Computed values

Calculations on Sc3AlC3 (Pmma) with r2SCAN yield a bulk resistivity times mean free path along the axis where the product is largest of 37.8 ×10⁻¹⁶ Ω m².